Computed values

InVO4 (indium vanadium oxide) (Cmcm)
functional: PBEsol
κl,avg (300 K): 10.71 W/(m·K)
κl,avg (300 K, no isotope scattering): 10.72 W/(m·K)

ordered Mg0.5Zn0.5O (P3m1), 4/4 SL
functional: PET-MAD-S 1.6 (machine-learned potential)
κl,avg (300 K): 31.31 W/(m·K)
lattice contribution to the thermal conductivity normal to the c axis at 300 K: 39.98 W/(m·K)
κL,c(300 K): 13.96 W/(m·K)
κl,avg (300 K, no isotope scattering): 34.19 W/(m·K)

fluorite-type SrCl2 (Fm-3m), -3% biaxial strain in the (001) plane
functional: PET-MAD-S 1.6+D3(BJ) (machine-learned potential)
κl,avg (300 K): 4.268 W/(m·K)
lattice contribution to the thermal conductivity normal to the c axis at 300 K: 4.314 W/(m·K)
κL,c(300 K): 4.178 W/(m·K)
κl,avg (300 K, no isotope scattering): 4.311 W/(m·K)
experiment: unstrained SrCl2 (Fm-3m): thermal conductivity = 2.11 W/(m K) (ceramic, 300 K, hot-pressed, impure, corrected for 3 vol% TiO2 opacifier), thermal conductivity = 2.2074 W/(m K) (ceramic, 299.01 K, hot pressed with 3 vol% TiO2, corrected for TiO2 and radiation, radial heat flow)

BaSrNI (P-3m1)
functional: PBEsol
remark: doubtful: two programs disagree under PBEsol
κl,avg (300 K): 1.498 W/(m·K)
κL,c(300 K): 1.059 W/(m·K)
κl,avg (300 K, no isotope scattering): 1.499 W/(m·K)